Ru5Ni2Si2Ge2 in P3m1, No. 156; GGA-PBEsol; mean atomic volume: 13.3 Å^3/atom